DFT results

ZnPd3Sc2Si4 [P-4m2] was studied in DFT (PBEsol), where its C33 equals 232.4 GPa, its C44 equals 55.87 GPa, its Voigt-Reuss-Hill Poisson ratio ν_VRH equals 0.334, its v_L (polycrystal) equals 5.806 km s⁻¹, its aggregate shear-wave velocity V_S equals 2.901 km s⁻¹ and its elastic Debye temperature θ_D equals 387.0 K.
NbCsO3 [P4mm] was studied in DFT (PBEsol), where its C33 equals 58.97 GPa, its C44 equals 26.87 GPa, its Voigt-Reuss-Hill Poisson ratio ν_VRH equals 0.304, its v_L (polycrystal) equals 4.633 km s⁻¹, its aggregate shear-wave velocity V_S equals 2.457 km s⁻¹ and its elastic Debye temperature θ_D equals 314.0 K.